First-principles data

CsRb2PdF5 (space group No. 127)
functional: DFT (r2SCAN)
highest polar longitudinal frequency: 564 cm-1

C12H6KN4O2S (space group No. 11)
functional: r2SCAN+rVV10 and HSE06
remark: has imaginary modes
highest polar longitudinal frequency: 3204 cm-1

BaNd2BeO5 (space group No. 14)
functional: DFT (r2SCAN)
highest polar longitudinal frequency: 840 cm-1

HgC4N2H4Br2 (space group No. 12)
functional: r2SCAN and r2SCAN+rVV10
highest polar longitudinal frequency: 3178 cm-1

Li2MnO2 (space group No. 164)
functional: r2SCAN+U and HSE06
highest polar longitudinal frequency: 689 cm-1

Ag(AsF6)F (space group Pnma)
functional: r2SCAN and HSE06
remark: has imaginary modes
highest polar longitudinal frequency: 755 cm-1

SrFeBP2O8(OH)2 (space group No. 15)
functional: r2SCAN+U and HSE06
highest polar longitudinal frequency: 3233 cm-1

Tl2Zn(H2P2O7)2·2H2O (space group No. 2)
functional: DFT (r2SCAN)
highest polar longitudinal frequency: 3451 cm-1

BaAgAuGeSe4 (space group C2)
functional: r2SCAN and r2SCAN+rVV10
highest polar longitudinal frequency: 292 cm-1

MgNiF4 (space group No. 109)
functional: r2SCAN+U and HSE06
highest polar longitudinal frequency: 590 cm-1

Bi6TiO8(PO4)2 (space group No. 5)
functional: DFT (r2SCAN)
highest polar longitudinal frequency: 1152 cm-1

Mg2Pt3O8 (space group No. 12)
functional: DFT (r2SCAN)
highest polar longitudinal frequency: 722 cm-1

BaPr2ZnO5 (space group No. 140)
functional: DFT (r2SCAN)
highest polar longitudinal frequency: 650 cm-1

LaCu2ScO2Se2 (space group No. 99)
functional: DFT (r2SCAN)
highest polar longitudinal frequency: 566 cm-1

Co3CrSe4 (space group No. 215)
functional: r2SCAN+U and HSE06
highest polar longitudinal frequency: 294 cm-1

Zn2GaAsO6 (space group C2/c)
functional: DFT (r2SCAN)
highest polar longitudinal frequency: 781 cm-1

BaPr2MnS5 (space group No. 140)
functional: r2SCAN and PBEsol+U
highest polar longitudinal frequency: 403 cm-1

LiNbO3-type ZnSnO3
functional: DFT (r2SCAN)
highest polar longitudinal frequency: 705 cm-1

Ba6ZrO8 (space group No. 225)
functional: DFT (r2SCAN)
highest polar longitudinal frequency: 472 cm-1

CrO2F2 (space group No. 14)
functional: r2SCAN and r2SCAN+rVV10
highest polar longitudinal frequency: 1113 cm-1

NaHg2O2I (space group No. 180)
functional: DFT (r2SCAN)
highest polar longitudinal frequency: 629 cm-1

Na2Mg(SO3)2·2H2O (space group No. 2)
functional: r2SCAN and r2SCAN+rVV10
highest polar longitudinal frequency: 3374 cm-1

Sr3ErRhO6 (space group No. 167)
functional: DFT (r2SCAN)
highest polar longitudinal frequency: 604 cm-1

Cu2ZnIn2S5 (space group No. 8)
functional: DFT (r2SCAN)
highest polar longitudinal frequency: 351 cm-1